Computed values

compound; symmetry; case; functional; remark; D(E) averaged from about 0.2 eV below to about 0.2 eV above E_F [states/eV per atom]
(101̄0)-oriented Ca3 In3 Pd1 Sn2 surface; P6̄2m; t_film = 13.1 Å; r2SCAN meta-GGA; doubtful; 0.486
(110)-oriented Pd3 Pt5 surface; P4/mmm; t_film = 9.8 Å; r2SCAN+rVV10; -; 1.669
(010)-oriented Ag1 Fe1 Y3 surface; P2₁/m; t_film = 3.8 Å; vdW-DF2; -; 0.808
(100)-oriented Mg1 Pt2 Sc2 surface; P4/mbm; t_film = 3.7 Å; DFT (PBEsol); -; 0.934
(112̄0)-oriented Al5 Ni1 surface; P3̄m1; t_film = 8.4 Å; HSE06 hybrid DFT; -; 0.332
(101)-oriented Ge3 La2 O2 Sc4 surface; I4/mmm; t_film = 4.2 Å; r2SCAN meta-GGA; -; 0.799
(101̄1)-oriented Au3 Ba2 surface; R3̄m; t_film = 12.2 Å; PBEsol+D3; -; 0.584
ZrB12; Fm-3m; (001) surface, 7.4 Å film; optB88-vdW; -; 0.244
(010)-oriented Ni5 Si2 surface; Cccm; t_film = 11.0 Å; r2SCAN+rVV10; -; 0.657
(100)-oriented Ag1 Pd2 Sr2 surface; P4/mbm; t_film = 14.8 Å; DFT-LDA; -; 0.425
Ta2Al3; Fdd2; (100) surface, 4.6 Å film; r2SCAN meta-GGA; -; 0.565
(101̄1)-oriented La6 Nb1 O12 surface; R3̄; t_film = 13.2 Å; r2SCAN+D3(BJ)-ATM; -; 0.450